DFT results

Compound & Space group & Theory & Optical index n & Linear birefringence \\
\hline
tetragonal KNa$_{2}$PO$_{4}$ & No. 121 & r2SCAN, of the electrons alone, at long wavelengths & 1.516 & 0.012 \\